Computed values

[r2SCAN + one-dimensional multiphonon theory with HSE06 coupling] Si, point defect Nᵢ, M_tot = 0 μ_B at q = +1, M_tot = 1 μ_B at q = 0 (remark: the carrier changes its orbital on the way; such values missed their lab check badly, and real capture can be far faster): direct multiphonon capture cross-section at 300 K (hole capture at charge 0) = 1.1e-15 cm²